1. Pb₇S₂Se₂Te₃ (space group P-1, No. 2), V_{Pb}× defect (next to 2 Se and 4 Te), 28-atom cell, μi = μi(pure element): LAK (remark: doubtful: it includes the strain energy of another functional's geometry) energy of formation 2.16 eV
2. Ta4Al2CN (space group P-3m1), (11-20) surface, 7.5 Å film: HSE06 calculated bandgap 0.00 eV
3. intermetallic Au₁₄ZnIn (space group P4/mmm, No. 123), Bᵢ× defect, 32-atom cell, μi = μi(pure element): SevenNet-0 (machine-learned potential) energy of formation 0.95 eV
4. TiMo₃S₂Se₆ (space group P3m1, No. 156), Ta_{Mo} defect (site 2 of 3), 1 out of 12: optB88-vdW N(E) within ~0.4 eV of EF 0.256 states/eV per atom